Compound, Symmetry, Functional, Magnetic moment [Bohr magnetons per atom]
Fe5Mn2, P-1, r²SCAN, 1.84
knebelite (FeMnSiO4), -, r2SCAN+U+rVV10, 0.00
ordered In0.75Al0.25P, P-43m, HSE06, 0.00
Ta6Fe7, R-3m, r²SCAN, 0.00
YZr2N3, P-3m1, r²SCAN, 0.00
NbLi2O3, Immm, r²SCAN, 0.00
GaRb3F6, Fm-3m, r2SCAN+rVV10, 0.00
ScGeSe3, R-3, HSE06+D3, 0.00
InCu2BS4, I-4, r²SCAN, 0.00
ordered Mg0.25Cd0.75S, P-43m, r2SCAN+rVV10, 0.00
AlLa3CaSrO8, Amm2, HSE06, 0.00
AlCaSiH, P3m1, r²SCAN, 0.00
Li2CaSiSe4, I-42m, r2SCAN+rVV10, 0.00
SrCd2As2, P-3m1, r²SCAN, 0.00
ordered Hf0.25Ti0.75O2, P2/c, HSE06, 0.00
Ga2Sc4O9, P2_1/c, r²SCAN, 0.00
Al4CaSrO8, P2_1, r²SCAN, 0.00
Mn5FeIr6, Cmmm, r²SCAN, 0.00
BaRh2Ge4S6, Pbca, r2SCAN+rVV10, 0.00
KSi2O3N, P6_322, r²SCAN, 0.00
K4P2O6·4H2O, Cc, r2SCAN+rVV10, 0.00
In4AsP3, Amm2, r²SCAN, 0.00
PdCs2H6, Fm-3m, r2SCANh, 0.00
Mo2CaO4, Fd-3m, r2SCAN+U, 0.00
orthorhombic lithium magnesium nitride, -, r²SCAN, 0.00
V5Si3B, P6_3/mcm, r²SCAN, 0.00
In5Se6, C2/m, r2SCAN+rVV10, 0.00
Co3TeO6 (tricobalt tellurate), C2/c, r2SCAN+U, 0.00
Si3As4, P-43m, r²SCAN, 0.00
Y2IrGe2, C2/m, r²SCAN, 0.00
Bi2Pd3S2, I2_13, r²SCAN, 0.00
Hf3Se4, P6_3/m, r²SCAN, 0.00